First-principles data

gas-phase dissociation Zr(tBu)(OMe)3 → Zr(OMe)3 + tBu
functional: ωB97M-V//ωB97X-D3(BJ)
remark: not checked against measurements
D_0: 2.60 eV

Cu substituting for Ta at the (10-12) twin boundary in WC-type TaN, one solute atom per 0.69 nm²
functional: RPBE
remark: not checked against measurements
segregation energy at the most stable site, relative to a substitutional site in bulk TaN (negative = favorable segregation): -1.71 eV

bare Cu(100), surface Cu atom (bonded to 8 Cu, and to O of the adsorbate; 0.1 Å above the adsorbate-free surface's top heavy atom) beside intact adsorbed HCOOH, coverage 0.99 per nm²
functional: RPBE ΔSCF on r²SCAN+rVV10 geometries
Cu 2p3/2 core-level binding energy relative to EF (calibrated against one experimental peak): 932.39 eV
ΔEB(Cu 2p3/2) relative to the substrate line: -0.42 eV

diamond(111):H at full coverage (one H per topmost C atom), ordered monolayer of the alkyne C20H38 (C-H* + R-C≡CH → C-CH=CHR*, R = octadecyl), 3.65 molecules per nm², 1 per cell
functional: rev-vdW-DF2
tail gauche bond count: 0 per cell
mean count of surface attachment bonds: 1 per molecule
bond length from the molecule's C to the surface's C: 1.53 Å

β-Si₃N₄(0001) with surface densities of 6.0 nm⁻² for NH₂ and 6.0 nm⁻² for NH, band of the C-H stretch of CH2 bonded to C and N (mixed with the symmetric C-H stretch of CH3 bonded to N; the lower in wavenumber of 2 such; 2 modes per cell) at the reacting site before the step N-Hf(NH2)(NEtMe)2* + NH3 → N-Hf(NH2)2(NEtMe)* + HNEtMe (earlier: Hf(NEtMe)4 binds at N-H and loses NEtMe as HNEtMe, then NH3 replaces the grafted group's NEtMe with NH2, releasing HNEtMe), 1.5 nm² cell
functional: GGA-PBEsol
remark: not checked against measurements; rough, from few k-points
per-cell infrared absorption intensity summed over x and y in the surface plane: 340 km/mol

H diffusion along the coincidence interface of Cu(111) with Ta-terminated trigonal Ta2N(0001), matched at 13:9 surface cells, rotated by 13.9°, Ta2N strained by -1.2% and -1.2%
functional: r²SCAN
remark: this method missed its lab check; an idealized interface
Q = E_f + Em along [1̄01] (E_f = 0 if no defect must form): 0.55 eV
Q = E_f + Em along [12̄1] (E_f = 0 if no defect must form): 0.55 eV
activation energy in the easiest direction minus the bulk value: 0.18 eV
lowest grain-boundary diffusion activation energy relative to bulk, including the segregation energy: -0.32 eV

initially bare rutile TiO2(110), after replacing 2.6 O per nm² by S, 1.15 nm² cell
functional: rev-vdW-DF2//r²SCAN+rVV10
remark: sensitive to the slab's thickness
ΔV_vac relative to the unmodified surface, referenced to the bulk-like potential in the slab interior: 0.23 eV

gas-phase reaction of Rh(CH₂CHCH₂)(CO)₂ with PH₃ giving the oxidative-addition product RhH(CH₂CHCH₂)(PH₂)(CO)₂
functional: transition-state theory with Eckart tunneling on PBE0-D3(BJ)//ωB97X-D3(BJ)
remark: the same calculation in ωB97M-V missed its lab check on rates; part of the path wasn't followed, so the barrier may be higher; may be far slower at low pressure
base-10 logarithm of the limiting high-pressure rate constant k∞ in cm³ molecule⁻¹ s⁻¹ at 100 °C: -18.9
base-10 logarithm of the limiting high-pressure rate constant k∞ in cm³ molecule⁻¹ s⁻¹ at 200 °C: -17.8
base-10 logarithm of the limiting high-pressure rate constant k∞ in cm³ molecule⁻¹ s⁻¹ at 300 °C: -17.0
base-10 logarithm of the limiting high-pressure rate constant k∞ in cm³ molecule⁻¹ s⁻¹ at 400 °C: -16.5

HfZrO₄ (No. 7), H interstitial defect next to an O vacancy, on the O site with 2 Hf + 2 Zr neighbours at a mean 2.19 Å, net spin 1 μB at charge 0 and 0 μB at charge -1, in a metastable form at charge 0
functional: HSE
remark: one charge is never the lowest (negative U); the host also self-traps holes; such energies were too low in their lab check
vertical luminescence energy for valence-band hole capture, initial defect charge -1: 3.68 eV

amorphous indium-gallium oxide (1:2 In:Ga), O atom (bonded to 2 In and 2 Ga at 1.85 to 2.46 Å), defect-free, quenched sample 7
functional: r²SCAN
remark: such values missed their lab check; a learned potential made the glass
¹⁷O QCC (C_Q): -3.33 MHz
asymmetry parameter η of the electric field gradient tensor: 0.70

pristine Pd(111), surface Pd atom (bonded to 9 Pd, and to Cl of the adsorbate; level with the adsorbate-free surface's top heavy atom; one of 2 alike) beside reacted HCl (split into Cl (on Pd) and H (on Pd)), coverage 0.95 per nm²
functional: r²SCAN on r²SCAN+rVV10 geometries
remark: other products may be lower
atoms-in-molecules (AIM) charge on Pd in the ground state: 0.09 e
final-state partial charge on Pd from Bader analysis, including the charge of the core hole: 0.25 e
difference between the highest and lowest initial-state Pd 3d5/2 shifts of like atoms: 0.09 eV

α-cristobalite SiO₂(101) surface with 4.9 single silanol groups/nm², reaction O-WF5* + MeNH2 → O-WF4(NHMe)* + HF (co-reactant's ligand exchange; following O-H* + WF6 → O-WF5* + HF; the grafted W is bonded to one O of the surface), 1.63 nm² cell
functional: transition-state theory on HSE06-D3(BJ)//r²SCAN+rVV10
remark: r2SCAN+rVV10 missed its lab check on barriers; a higher saddle may lie on the way
log10 of the pseudo-first-order rate constant (s⁻¹) for reaction of a free site with the gas at 1 Torr and 100 °C: 0.6
log10 of the pseudo-first-order rate constant (s⁻¹) for reaction of a free site with the gas at 1 Torr and 200 °C: 0.7
log10 of the pseudo-first-order rate constant (s⁻¹) for reaction of a free site with the gas at 1 Torr and 300 °C: 0.8
log10 of the pseudo-first-order rate constant (s⁻¹) for reaction of a free site with the gas at 1 Torr and 400 °C: 0.8
log10 of the rate constant (s⁻¹) for reaction from the adsorbed state at 100 °C: 2.7
log10 of the rate constant (s⁻¹) for reaction from the adsorbed state at 200 °C: 5.2

zinc blende GaP (No. 216), P vacancy next to Mg replacing Ga, charge +1, spin 1/2, about C3v symmetry, nucleus: Ga with 3 P at 2.32 Å, with the most spin, mean of 3 alike
functional: DD-PBE0 on HSE06 geometries
remark: this charge is never the stable one; the isotropic part lacks core polarization
isotropic hyperfine parameter a(⁶⁹Ga): 49.0 MHz
⁶⁹Ga anisotropic hyperfine parameter b (A∥ = a + 2b): 30.3 MHz

the reaction N2H4* → NH2NH* + H* on Rh(211) precovered with 5.6 Cl per nm², 1.07 nm² cell
functional: r²SCAN+rVV10//rev-vdW-DF2
remark: not checked against measurements; the slab's lower magnetic state isn't used
reaction energy with each species adsorbed separately: 0.12 eV

TS-2 of aqueous HF attack cleaving the Si–Si bond in SiF₃-SiH₂SiH₃, a silicon cluster model, 3 further explicit waters, etchant at 1 mol/L, associative path; at this point: Si-Si breaks and H transfer
functional: ωB97M-V/SMD//B3LYP-D4
Si–Si(leaving group) Wiberg bond index: 0.13
IAO-derived charge of the silicon center: 2.15 e
partial charge on the leaving silicon from intrinsic atomic orbital analysis: -0.29 e

Ta-site K in amorphous Ta₅₀C₂₅N₂₅, mean over sites
functional: RPBE on r²SCAN geometries
remark: not checked against measurements; a learned potential made the glass; some hops end in hardly any well; only 1 site gave a value; sites were chosen for an easy hop of the host's atom
jump barrier into an adjacent tantalum vacancy: 0.38 eV

gaseous VCp(OH)⁺, triplet, cation of: (cyclopentadienyl)(hydroxo)vanadium
functional: r²SCAN-D4//ωB97X-D3(BJ)
remark: the singlet is spin-contaminated, so the true gap is probably about twice this
electronic energy difference (singlet minus triplet): 0.12 eV

zinc blende SiGe (No. 216), Co interstitial defect, an ordered alloy, charge 0, spin 3/2, about Td symmetry, nucleus: Ge with 4 Si at 2.40 to 2.41 Å, 4.86 Å from the atom with the most spin, mean of 4 alike
functional: r²SCAN on HSE06 geometries
site spin magnetisation (Voronoi-cell integration): 0.017 electrons

Ba- and Nb-codoped o-ZrO₂ (Pca2₁), Ba at 6.25% and Nb at 12.5% of the cation sublattice, stress-free, one quasi-random Zr26Nb4Ba2O64 cell, uniform polarization reversal with oxygen crossing the cation planes, through Pbcm
functional: GGA-PBEsol
remark: not checked against measurements
polarization reversal barrier: 76.2 meV per formula unit
relative energy of the reversed state (initial state = 0, dopants not redistributed): 1.5 meV per formula unit
half the switched polarization along c: 63.8 μC/cm²

rock salt GaN with Be on 4.17% of the cation sites and Sn on 4.17% of the cation sites, stress-free, one quasi-random Ga44Be2Sn2N48 cell
functional: GGA-PBEsol
remark: the same calculation in HSE06 missed its lab check
theoretical band gap (counting any defect levels): 0.73 eV

amorphous In-Ga oxide (In:Ga = 2:1), H atom (neighbours Ga at 1.55 Å (which has 4 O); nearest O at 2.56 and 2.61 Å) at an O vacancy holding one H (charge -1; as H on metal; the missing O was bonded to 1 In and 2 Ga; nearest metals Ga at 1.7 Å, Ga at 1.9 Å, In at 1.9 Å, In at 3.2 Å and In at 3.3 Å)
functional: HSE06 on r²SCAN geometries
remark: such values missed their lab check, which had only other elements; a learned potential made the glass; it may ionize in a larger cell; metals trap two of the electrons, and in HSE06 such forms are almost never as stable as charge +1
²H C_Q: 0.076 MHz
asymmetry parameter η of the electric field gradient tensor: 0.07

reaction SiH₃CH₃* → CH₃* + SiH₃* on Ni/Si-terminated NiSi(111) precovered with 8.6 CO per nm², 1.16 nm² cell
functional: optB88-vdW//rev-vdW-DF2
remark: not checked against measurements; the surface itself rearranges; the layer rearranges into a higher form than its reference, and a lower one may exist
reaction energy with each species adsorbed separately: -0.37 eV

O vacancy in the vicinity of the a-SiO₂/a-Y₂O₃ interface, 4.3 Å into the amorphous Y2O3 from interface 1, at a site bonded to 3 Y
functional: TASK
remark: one site in one model; a lower structure may be missing; the same calculation in HSE06 missed its lab check
trap energy ET − EV for the +2/+1 transition, with respect to the a-Y₂O₃ valence band: 3.28 eV

intermediate in the aqueous oxidation of the Si-Ge bond of Si(OH)3-GeH3 (a cluster model of SiGe) by peracetic acid with HF, 3 further explicit waters, etchant at 1 mol/L, its parts already together, multistep oxidation; at this point: adduct
functional: B3LYP-D4/C-PCM
internuclear distance of the scissile Si–Ge bond to the leaving group: 2.416 angstrom

amorphous gallium-zinc oxide (5:1 Ga:Zn), O atom (neighbours Ga at 1.90 Å (which has 6 O), Ga at 1.92 Å (5 O), Zn at 2.09 Å (4 O), Ga at 2.13 Å (6 O)), defect-free, quenched sample 7, 1 eV broadening, energy scale calibrated to ZnO's measured peak
functional: r²SCAN with a full core hole
remark: not checked against measurements; a learned potential made the glass
O K-edge absorption cross section at the 1st of 2 peaks: 1.39 Mb
σ_abs at O K-edge peak 2 of 2: 0.83 Mb

gaseous WMe, name: methyltungsten
functional: G0W0@ωB97X-D3(BJ)//ωB97X-D3(BJ)
remark: not checked against measurements
binding energy of occupied level 1 counted down from the HOMO, degenerate levels counted once: 7.5 eV
binding energy of occupied level 2 counted down from the HOMO, degenerate levels counted once: 7.8 eV
binding energy of occupied level 3 counted down from the HOMO, degenerate levels counted once: 8.2 eV
binding energy of occupied level 4 counted down from the HOMO, degenerate levels counted once: 9.8 eV
binding energy of occupied level 5 counted down from the HOMO, degenerate levels counted once: 10.4 eV
binding energy of occupied level 6 counted down from the HOMO, degenerate levels counted once: 13.5 eV

MoOBr adsorbed on the (110) facet of tetragonal-phase MoSi₂ terminated by molybdenum and silicon
functional: detailed balance with unit sticking on rev-vdW-DF2
remark: this method missed its lab check on binding energies
log10 k_des (s⁻¹) at 200 °C: -39.2
log10 k_des (s⁻¹) at 300 °C: -29.1
log10 k_des (s⁻¹) at 400 °C: -22.1

alpha-Al₂O₃ (No. 167), Au replacing Al, charge 0, spin 1, about C3 symmetry, nucleus: O with 3 Al at 1.82 to 1.95 Å and 1 Au at 2.06 Å, 2.06 Å from the atom with the most spin, mean of 3 alike
functional: HSE
¹⁷O isotropic hyperfine coupling constant: -33.8 MHz
¹⁷O anisotropic hfi parameter (A∥ − a)/2: -14.4 MHz
¹⁷O quadrupole coupling constant: -3.73 MHz
ηQ: 0.79
site spin magnetisation (Voronoi-cell integration): 0.157 electrons
atomic s spin population ρs (PAW sphere): 0.009 electrons

hydroxylated m-ZrO₂(1̄11) at a bridging OH coverage of 4.5 nm⁻², O atom (bonded to C, and to Zr of the surface) of intact adsorbed MeCHO, coverage 0.75 per nm²
functional: HSE06 ΔSCF on r²SCAN+rVV10 geometries
remark: its lab check passed, but had no case like this; a bond of the surface opens
O 1s BE (vs. E_vac of the adsorbate-free surface, one-point calibration to experiment): 535.42 eV
ΔEB(O 1s) relative to the substrate line: 0.78 eV

a Si dangling bond (backed by two Si and one O) near the interface of SiO2 on Si(001), 1.2 Å into the Si from interface 1, total charge 0, reaction: Si-Cl + H2O → Si-OH + HCl
functional: HISS + transition-state theory with a kT/h prefactor
remark: one path at one site in one model; an end point may not be fully relaxed; not checked against measurements
log10(kf/s⁻¹) with zero-point energy correction at 125 °C: -1.0
log10(kf/s⁻¹) with zero-point energy correction at 400 °C: 4.9

hexagonal La2O3 (P-3m1), F on O's site next to a vacancy of O, charge -1, spin 1, on the O site with 6 La at a mean 2.73 Å and the O site with 4 La at a mean 2.39 Å, about Cs symmetry, nucleus: La with 6 O at 2.31 to 2.75 Å and 1 F at 2.93 Å, 3.71 Å from the atom with the most spin
functional: PBEsol on HSE06 geometries
site spin magnetisation (Voronoi-cell integration): 0.105 electrons

clean CoSi₂(111) with the surface stacking sequence Si/Co/Si, surface Si atom (bonded to 3 Co and Si, and to I and Ti of the adsorbate; level with the adsorbate-free surface's top heavy atom) beside intact adsorbed TiI4, coverage 0.91 per nm²
functional: r²SCAN+rVV10
remark: partly dissociated, with a bond stretched by over 18%; at best metastable, as a reacted form is lower
length of the shortest silicon–cobalt bond: 2.26 angstrom
largest bonded Si–Co distance: 2.27 angstrom
Si–Si bond length: 2.59 angstrom
d(Si–I_ads): 2.83 angstrom
d(Si–Ti_ads): 3.05 angstrom